HSE06+D3(BJ)//r²SCAN+rVV10 gives monolayer WSe2 with an adsorbed Cu_2 cluster (lowest form found, unreacted with the surface) (remark: the same calculation in r2SCAN+rVV10 missed its lab check) an energy gain per atom on clustering of isolated adatoms (positive if clustering is favourable) of 0.54 eV, an energy cost of splitting off one atom as an isolated adatom of 1.07 eV and an E_bind per atom, free-atom reference (positive = stable) of 1.59 eV.
r²SCAN-D4//ωB97X-D3(BJ) predicts that the HfFCl2⁺ + F + 2e⁻ channel in electron ionization of gaseous HfF2Cl2 (remark: not checked against measurements) has an Eth (thermochemical, 0 K) of 14.75 eV.